Computed values

Crystal & Functional & Remark & log10 k (through-sheet barrier-crossing rate k in s⁻¹ per opening, from gas at 1 bar, 25 °C) & Common logarithm of the kinetic prefactor in s⁻¹ for transmission through one opening from gas at 1 bar and 25 °C & log10 k (through-sheet barrier-crossing rate k in s⁻¹ per opening, from gas at 1 bar, 400 °C) & Common logarithm of the kinetic prefactor in s⁻¹ for transmission through one opening from gas at 1 bar and 400 °C \\
\hline
one H2 molecule on free-standing graphene with a 21.8° tilt boundary of pentagons and heptagons & transition-state theory on r²SCAN+rVV10 & not checked against measurements; rough, by a factor of ten or more; no tunnelling & -126.6 & 0.0 & -52.7 & 3.3 \\